Computed values

Zn3Cr4V2C3 (space group C2/c, No. 15) was studied in r²SCAN, where its N(EF) equals 0.53 per eV per atom. Within r²SCAN, CoFeTiGe (space group F-43m, No. 216) is found to have a reflectivity at 450 nm of 52 %, a reflectivity at 550 nm of 49 %, a reflectivity at 633 nm of 46 % and a reflectivity at 650 nm of 46 %. CsPOS2 (space group Immm) was studied in r2SCAN+rVV10, where its electron effective mass m* equals 1.00 m_e. Within r²SCAN, PdRh4Ta3 (space group Pmma, No. 51) is found to have a mean ε2 over 800–2500 nm (interband only, no Drude term) of 60. ZrNa2Se2S (space group C2/m, No. 12) was studied in r²SCAN, where its hole effective mass along a equals 0.40 m_e, its hole effective mass along the b axis equals 1.9 m_e and its out-of-plane hole effective mass (⊥ ab) equals 2.0 m_e. AlSm2Ge6 (space group C2/m, No. 12) was studied in r²SCAN, where its Sm 5d projected DOS at the Fermi level (states/eV per Sm atom) equals 0.40, its Al 3p projected DOS at the Fermi level (states/eV per Al atom) equals 0.065, its Ge 4s projected DOS at the Fermi level (states/eV per Ge atom) equals 0.043 and its Ge 4p projected DOS at the Fermi level (states/eV per Ge atom) equals 0.15. Within r²SCAN, Ru2Tm2O7 (space group Fd-3m, No. 227) (remark: 4f levels left out) is found to have an energy above the convex hull of 0.0 meV/atom, a density of 8.54 g/cm3 and a net non-4f magnetic moment of 0.00 μB per formula unit. Within r²SCAN, TiRhSi (space group P-62m) is found to have a Bader volume averaged over Ti sites of 10.0 Å3, a Bader volume averaged over Rh sites of 18.5 Å3 and a Bader volume averaged over Si sites of 14.4 Å3. Within r²SCAN, AcFeN3 (space group C2/m) is found to have a calculated Eg of 1.18 eV. V4SnO12 (space group C2, No. 5) was studied in r²SCAN, where its calculated direct-gap volume deformation potential aV equals 1.08 eV and its bulk modulus equals 44.0 GPa. Within r²SCAN, Co6HoGe6 (space group P6/mmm, No. 191) is found to have a Bader volume averaged over Ho sites of 14.0 Å3, a Bader volume averaged over Co sites of 11.5 Å3 and a Bader volume averaged over Ge sites of 14.9 Å3. Within r²SCAN, IrCs3H6 (space group Fm-3m, No. 225) is found to have an energy above the convex hull of 0.0 meV/atom, an energy of cohesion of 2.76 eV atom⁻¹, a density of 5.27 g/cm3 and a spin-orbit-corrected formation energy per atom of -0.442 eV atom⁻¹.